compound & space group & theory & result \\
\hline
SmCuS2 & P21/c & r²SCAN & electron effective mass m* 0.47 mₑ \\
Tb3InS6 & Pnnm & r²SCAN & electron effective mass me* along the c direction 0.32 mₑ; electron effective mass along the a axis 0.60 mₑ; electron effective mass along b 1.5 mₑ \\
La3BiSb2 & Immm & r²SCAN+rVV10 & bulk modulus 56 GPa \\
Ba2Au4GaSn3 & P-4m2 & r²SCAN & width of the energy range where the principal components of Re ε differ in sign 0.00 eV; average interband dielectric loss factor ε″ over the 800–2500 nm band 26 \\
SrPtGa2 & Cmcm & r²SCAN & abs. cross section per particle volume (small sphere in water, 400–700 nm) 24 μm²/μm³; abs. cross section per particle volume (small sphere in water, 700–1350 nm) 6.3 μm²/μm³ \\
CaMg2PtAl3Ge2 & Amm2 & r²SCAN & average interband dielectric loss factor ε″ over the 800–2500 nm band 15 \\
YAg2SnS4 & I-4m2 & r²SCAN & unscreened Drude plasma energy 3.38 eV; lowest of the three principal unscreened plasma energies 1.63 eV; lowest plasmon energy 1.34 eV; interband absorption onset energy 0.62 eV; width of the transparent region above the plasmon frequency 0.00 eV; fraction of incident sunlight absorbed by an opaque specimen 68 % \\
CaY6Se8 & Fm-3m & r²SCAN+rVV10 & unscreened Drude plasma energy 4.48 eV; lowest plasmon energy 1.95 eV; width of the transparent region above the plasmon frequency 0.00 eV; fraction of incident sunlight absorbed by an opaque specimen 54 %; luminous transmittance of a 10 nm thick film 88 %; average interband dielectric loss factor ε″ over the 800–2500 nm band 2.2 \\
KSbO(OH)4 & P-1 & r²SCAN & conduction-band effective mass at 17° from the c axis 0.45 mₑ; electron effective mass me* at 16° to [1−11] 0.49 mₑ; electron effective mass me* at 28° to [110] 0.54 mₑ \\
Ti3CuC & Pm-3m & r²SCAN & abs. cross section per particle volume (small sphere in water, 400–700 nm) 13 μm²/μm³; abs. cross section per particle volume (small sphere in water, 700–1350 nm) 4.2 μm²/μm³ \\
TlNiAsBr6 & P312 & r²SCAN+U+rVV10 & minimum Ni–Br interatomic distance 2.56 angstrom; minimum As–Br interatomic distance 2.65 angstrom; minimum Tl–Br interatomic distance 3.23 angstrom \\
KMgPu2Cl8 & P2/m & r²SCAN+rVV10 & volume 28.5 A^3/atom \\